DFT results

BaSnO2(100) (P21/c, No. 14), outermost layer Sn, subsurface O by DFT (r2SCAN) -> outer atoms move out from slab middle (Sn) -0.74 Å
YAlTeO6 (P-31c), Al on Y's site by r²SCAN with HSE06 band edges (remark: further charges may be stable) -> emission width at 300 K (electron capture at charge +1) 0.74 eV
Cu2HgGeSeS3 (Cm, No. 8), point defect Li(Hg), at the defect's most favorable μ limit by r²SCAN with HSE06 band edges -> formation energy with Fermi level at valence band top (charge 0) 0.65 eV, formation energy with Fermi level at valence band top (charge -1) 0.69 eV
Ag2InGaSe4 (I-4), N on Se's site, in the growth that favours it most by r²SCAN+rVV10 with HSE06 band edges -> formation energy with Fermi level at valence band top (charge +1) 3.86 eV, formation energy with Fermi level at valence band top (charge 0) 3.15 eV, formation energy with Fermi level at valence band top (charge -1) 3.50 eV
Cu2GeSe3(010) (Cc, No. 9), outermost layer CuGeSe2, subsurface Cu2Se2 by DFT (r2SCAN) -> outer atoms move out from slab middle (Ge) -0.50 Å, outer atoms move out from slab middle (Se) 0.21 Å, outer atoms move out from slab middle (Cu) -0.59 Å
Mg2PdO4 (Cmmm), (110) surface, ending in half a plane of Mg over 2 O, from the bulk band edges by hybrid DFT (HSE06) -> electron affinity 1.20 eV
Cu6Fe2SnS8 (P-4m2), (111) surface, ending in Cu4FeS4 over Cu2FeSnS4 by DFT (r2SCAN) -> work function 5.38 eV
CoGa2F9(001) (C2/m, No. 12), outermost layer half a layer of F, subsurface Ga, from the bulk band edges by r²SCAN+U -> electron affinity 8.47 eV
CuAu-I ordered InGaAs2 (P-4m2), Si on In's site next to a vacancy of Ga, an ordered alloy by hybrid DFT (HSE06) (remark: Si_In–v_Ga(0) may not be converged; Si_In–v_Ga can rearrange into a lower defect) -> transition level above valence band (0/-1) 0.09 eV, transition level below conduction band (0/-1) 0.54 eV
DySb(111) (Fm-3m, No. 225), outermost layer half a layer of Dy, subsurface Sb by r²SCAN+rVV10 -> outer atoms move out from slab middle (Dy) -0.52 Å
AgCr2Te4 (Fd-3m, No. 227), point defect V(Te)[0], tellurium chemical potential at its upper limit by r²SCAN+rVV10 -> unrelaxed formation energy 2.34 eV, change of net moment 0.7 μB
Dy2O3 (Ia-3), neutral O vacancy, O-rich by DFT (r2SCAN) -> unrelaxed formation energy 7.20 eV, change of net moment without 4f moments 0.0 μB